First-principles data

According to LAK ΔSCF on r2SCAN geometries, an O atom (of a hydroxyl; neighbours Ga at 1.87 Å (which has 4 O), In at 2.19 Å (6 O), In at 2.60 Å (5 O); H at 0.993 Å; 0.99 Å from the defect) at interstitial H (charge +1; as a hydroxyl; nearest metals Ga at 2.3 Å, Ga at 2.6 Å, In at 2.7 Å, Ga at 2.9 Å and Ga at 3.1 Å) in low-density a-InGaZnO$_{4}$ model with ρ = 4.75 g·cm⁻³ (remark: a learned potential made the glass; includes a lasting rearrangement of the glass; without the cell's charged background, about 0.2 eV higher per unit of positive charge) has a core-level O 1s binding-energy shift (relative to its element's mean in the defect-free film) of 1.87 eV.